First-principles data

* Ba₄Cu₃TiO₉ in #223: HSE06 highest Cu on-site moment magnitude within atom-centered spheres 0.66 μB